DFT results

| crystal | symmetry | theory | compression modulus [GPa] | expt. |
|---|---|---|---|---|
| V<sub>2</sub>FeGe (vanadium iron germanide) | Ama2, #40 | r2SCAN | 172 | - |
| intermetallic CoRh<sub>2</sub> | Cm, #8 | r2SCAN | 242 | - |
| MoNi | P21/m | r2SCAN | 258 | - |
| silicon monotelluride | C2, #5 | r2SCAN+rVV10 | 21 | - |
| C<sub>12</sub>H<sub>26</sub>N<sub>8</sub>O<sub>10</sub>Pt | P-1, #2 | r2SCAN+rVV10 | 17 | - |
| MgBe<sub>2</sub>S<sub>3</sub> (magnesium beryllium sulfide) | Cc, #9 | r2SCAN | 82 | - |
| BaPdSb2 | Cmcm | r2SCAN+rVV10 | 63 | - |
| Ta<sub>4</sub>NiSi (tantalum nickel silicide) | P4/mcc, #124 | r2SCAN | 228 | - |
| RbAuBr3 | C2/m | r2SCAN+rVV10 | 18 | - |
| Ni<sub>10</sub>ZnP<sub>3</sub> (nickel zinc phosphide) | P-3m1, #164 | r2SCAN | 210 | - |
| Ca<sub>2</sub>PdO<sub>3</sub> (calcium palladium oxide) | Immm, #71 | r2SCAN | 125 | - |
| intermetallic ZrTiAu<sub>4</sub> | P4/mmm, #123 | r2SCAN | 158 | - |
| intermetallic Pd<sub>2</sub>AuBi | Fm-3m, #225 | r2SCAN | 132 | - |
| Sc4Cu2AgAl | R-3m | r2SCAN | 89 | - |
| VNi6Ga | P4/mmm | r2SCAN | 222 | - |
| MgZn3Al12 | P4/mmm | r2SCAN | 85 | - |
| Sc<sub>2</sub>Fe<sub>2</sub>GeSiC | Cm, #8 | r2SCAN | 125 | - |
| Nb<sub>4</sub>AlC<sub>2</sub>As | P-6m2, #187 | r2SCAN | 192 | - |
| C<sub>13</sub>H<sub>18</sub>N<sub>2</sub>O<sub>7</sub> | P1, #1 | r2SCAN+rVV10 | 16 | - |
| Sc<sub>4</sub>Bi<sub>3</sub>As (scandium bismuth arsenide) | Cmmm, #65 | r2SCAN+rVV10 | 72 | - |
| intermetallic YPdAu | I4mm, #107 | r2SCAN | 108 | - |
| Ca<sub>3</sub>SeO<sub>6</sub> | R-3, #148 | r2SCAN | 117 | - |
| LaScTe<sub>3</sub> (lanthanum scandium telluride) | Pnma, #62 | r2SCAN+rVV10 | 50 | - |
| Y2TiZnAs2O2 | P-4m2 | r2SCAN | 87 | - |
| Ba4SrO5 | I4/m | r2SCAN | 78 | - |
| Ti<sub>2</sub>NiSi<sub>2</sub> (titanium nickel silicide) | C2/m, #12 | r2SCAN | 171 | - |
| Nd4S3Br6 | C2/c | r2SCAN+rVV10 | 52 | - |
| InAl<sub>3</sub>(BO<sub>3</sub>)<sub>4</sub> | R32, #155 | r2SCAN | 209 | - |
| CaGeO3 | P-1 | r2SCAN | 74 | bulk modulus 82 GPa (wollastonite) |
| Fe3Al2Si3O12 | Cc | r2SCAN+U | 180 | Fe3Al2Si3O12 (almandite (garnet), Ia-3d): bulk modulus 168 GPa (298 K, isothermal, K' fixed at 5.45, X-ray diffraction) |
| montebrasite (LiAl(PO<sub>4</sub>)(OH)) | - | r2SCAN | 116 | - |
| Ba<sub>8</sub>AuAs<sub>5</sub> (barium gold arsenide) | I-4, #82 | r2SCAN+rVV10 | 33 | - |